Computed values

SrLa2P (R3m), (11-20) surface, 8.1 Å film
functional: GGA-PBEsol
DOS within ~0.2 eV of EF: 1.361 states/eV per atom

(110) cubic Cu2LiSi surface (Fm-3m, no. 225), 6.0 Å slab
functional: rMS-RPBEl
DOS within ~0.2 eV of EF: 0.408 states/eV per atom

Mn3Zr3Ge2Si, film, in (10-10) orientation,, film thickness ~11 Å, plane indexed on the ordered lattice, Sn replacing the outermost Ge atoms
functional: vdW-DF2
DOS within ~0.2 eV of EF: 0.882 states/eV per atom
near-EF spin polarization: -22.89 %
largest atomic spin magnetic moment: 2.571 μ_B

tetragonal ordered NbW0.2Mo0.8 (P4/mmm, no. 123)
functional: BEEF-vdW
remark: doubtful
DOS within ~0.2 eV of EF: 0.665 states/eV per atom

(100) tetragonal AlTiN surface (I-4m2, no. 119), 6.2 Å slab
functional: HSE
DOS within ~0.2 eV of EF: 0.301 states/eV per atom

Ca2ScO3 (Immm)
functional: r²SCAN
DOS within ~0.2 eV of EF: 0.272 states/eV per atom

orthorhombic Bi2SnBa2 (Immm, no. 71)
functional: HISS
DOS within ~0.2 eV of EF: 0.326 states/eV per atom

Pt7Ag6 (R-3m), (10-11) surface, 13.5 Å film
functional: r²SCAN+SOC
DOS within ~0.2 eV of EF: 0.561 states/eV per atom

(100) orthorhombic PbSr2Ge2 surface (Cmmm, no. 65), 4.0 Å slab
functional: r²SCAN+rVV10
remark: doubtful
DOS within ~0.2 eV of EF: 0.796 states/eV per atom

(100) CrB-type VB surface, 9.0 Å slab
functional: r²SCAN
DOS within ~0.2 eV of EF: 0.601 states/eV per atom

orthorhombic ZnSc3Mg (Cmcm, no. 63)
functional: WC
DOS within ~0.2 eV of EF: 1.130 states/eV per atom

(110) tetragonal Ag4CoSc5 surface (P4/mmm, no. 123), 6.9 Å slab
functional: BEEF-vdW
DOS within ~0.2 eV of EF: 1.078 states/eV per atom
largest atomic spin magnetic moment: 0.544 μ_B